According to r²SCAN, VMnRuAl (P4mm) has an unscreened Drude plasma energy of 3.33 eV, a minimum unscreened plasma energy over polarizations of 1.58 eV, a lowest-energy plasmon of 19.32 eV, a solar absorptance at zero transmittance of 45 %, a luminous transmittance of a 10 nm thick film of 17 % and a spectral extent of optical hyperbolicity of 0.00 eV.
At the r²SCAN level, Pd₆TiY (P4/mmm, #123) shows an unscreened Drude plasma energy of 3.69 eV, a lowest-energy plasmon of 9.21 eV, a solar absorptance at zero transmittance of 44 %, a luminous transmittance of a 10 nm thick film of 16 %, a spectral extent of optical hyperbolicity of 0.00 eV and a ⟨ε2^inter⟩ (800–2500 nm) of 15.